Simulation summary

Calculations on RbMgAsBr₅Cl (#1) with PET-OMat-S (machine-learned potential) yield a shear modulus (Hill average) of 6.23 GPa, a Young's modulus (Hill average) of 16.26 GPa, a highest zone-centre vibration of the computed cell of 270.6 cm⁻¹, an energy of mixing from RbMgAsCl6 and RbMgAsBr6 in the P312 structure of -0.266 meV/atom, a Poisson's ratio (Hill average) of 0.304 and a longitudinal speed of sound in a polycrystal of 2.625 km/s. With SevenNet-0 (machine-learned potential), we obtain for TaV₂Pd₉ (#164) a shear modulus (Hill average) of 49.93 GPa, a Young's modulus (Hill average) of 135.8 GPa, a highest zone-centre vibration of the computed cell of 200.9 cm⁻¹, an energy of mixing from VPd3 and TaPd3 in the Pm-3m structure of -26.59 meV/atom, a Poisson's ratio (Hill average) of 0.360 and a longitudinal speed of sound in a polycrystal of 4.492 km/s. Calculations on Al₃PAs₂ (#186) with GFN1-xTB (tight binding) yield a shear modulus (Hill average) of 31.04 GPa, a Young's modulus (Hill average) of 80.89 GPa, an elastic constant C11 of 113.8 GPa, an elastic constant C12 of 52.94 GPa, an elastic constant C13 of 36.18 GPa and an elastic constant C33 of 136.9 GPa. With PET-OMAD-S (machine-learned potential), we obtain for InAl₅As₃P₃ (#156) a shear modulus (Hill average) of 35.36 GPa, a Young's modulus (Hill average) of 91.08 GPa, an elastic constant C11 of 125.0 GPa, an elastic constant C12 of 48.67 GPa, an elastic constant C13 of 39.50 GPa and an elastic constant C33 of 139.0 GPa.